monoclinic (P21/c) HfO2 with N on 3.12% of the anion sites and H on 3.12% of the anion sites, stress-free, Hf32O60N2H2 cell / r2SCAN+rVV10 / H effective coordination number 2.8 / mean interatomic distance from H to its bonded neighbors 2.127 angstrom
HfO₂ (polar orthorhombic, No. 29) doped with Al on 6.25% of cation sites and H on 3.12% of anion sites, zero stress, one Hf₃₀Al₂O₆₂H₂ special quasirandom structure (SQS) / r2SCAN+rVV10 / H effective coordination number 2.9 / mean interatomic distance from H to its bonded neighbors 2.030 angstrom